Simulation summary

With WC, we obtain for a Zn-on-Ga substitution (site 2 of 2) in Ga<sub>2</sub>YN<sub>3</sub> [P3m1] (site fraction 1/8) a calculated max. energy gap near E<sub>F</sub> of 1.143 eV and a calculated energy of the lowest unoccupied state relative to the highest occupied state of 0.000 eV.
Calculations on a Pd-on-Ni substitution (site 1 of 3) in Ni<sub>3</sub>PtCo<sub>2</sub>Si<sub>6</sub> [Pm] (8.33% Pd doping) with r²SCAN yield a density of states N(E) averaged over approximately E<sub>F</sub> ± 0.4 eV of 0.255 states/eV per atom.
With PBE, we obtain for PtNi3Si4 [P4mm] a density of states N(E) averaged over approximately E<sub>F</sub> ± 0.4 eV of 0.287 states/eV per atom.
With PBEsol, we obtain for CaMgTe2 [P3m1] (remark: without LO-TO splitting) a highest Γ-point phonon frequency of 244 1/cm.
With HSE06@PBE, we obtain for Na3As-type sodium antimonide(0001) (film 4.8 angstroms in thickness) a calculated min. direct gap of 1.098 eV. Experiment gives Na3Sb (hexagonal, P63/mmc) a band gap of 1.1 eV (n-type photocathode).
With optB88-vdW, we obtain for a Ge-on-Al substitution (site 3 of 4) in ordered AlSe<sub>0.75</sub>S<sub>0.25</sub> [P3m1] (site fraction 1/16) a calculated max. energy gap near E<sub>F</sub> of 0.774 eV and a calculated energy of the lowest unoccupied state relative to the highest occupied state of 0.000 eV.
Calculations on ordered Si<sub>1.5</sub>Ge<sub>0.5</sub>C [Pmm2] with PBEsol yield an a-axis length of 3.114 Å, a unit-cell parameter b of 10.55 Å and a length of lattice vector c of 4.789 Å.
With MACE-MPA-0 (machine-learned potential), we obtain for Nb3CoNi7 [Cm] an average volume per atom of 13 A^3/atom.
With revPBE, we obtain for cubic tin telluride(001) (film 6.3 angstroms in thickness) a calculated min. direct gap of 0.600 eV. As measured, bulk SnTe (Fm-3m) has a band gap of 0.18 eV.
With HSE06@PBE, we obtain for a Zr-on-Al substitution (4-fold site) in theta-alumina [C2/m] (site fraction 1/12) a calculated max. energy gap near E<sub>F</sub> of 4.607 eV, a calculated energy of the lowest unoccupied state relative to the highest occupied state of 1.662 eV, a net spin magnetization integrated over the cell of 1 μB and a maximum local spin moment of 0.504 μB. Measurements on undoped Al2O3 (θ, C2/m) find a band gap of 7.4 eV.
Calculations on the (100) surface of LiCuO2 [C2/m] (12.5 Å film) with PBEsol yield an ionization potential (IP) of 6.0 eV.
With PET-MAD-S 1.6 (machine-learned potential), we obtain for Ta2NbVN4 [P3m1] an incompressibility of 274 GPa.
With PBE, we obtain for ordered In<sub>0.5</sub>Ga<sub>0.5</sub>As(11-20) [R3m] (film 4.2 angstroms in thickness) a surface energy γ of 0.4 J/m2.
Calculations on ordered AlAs<sub>0.75</sub>P<sub>0.25</sub> [P-43m] with PET-OMat-S (machine-learned potential) yield an incompressibility of 71 GPa.
Calculations on ordered Ga<sub>0.5</sub>Al<sub>0.5</sub>Sb(010) [Cm] (film 6.6 angstroms in thickness) with HSE06@PBE yield an electron affinity χ of 4.5 eV.
Calculations on the neutral N vacancy (next to 2 Si) in Zr<sub>3</sub>Si<sub>3</sub>N<sub>8</sub> [R3] (28-atom host supercell) with LDA yield a calculated max. energy gap near E<sub>F</sub> of 0.773 eV and a calculated energy of the lowest unoccupied state relative to the highest occupied state of 0.062 eV.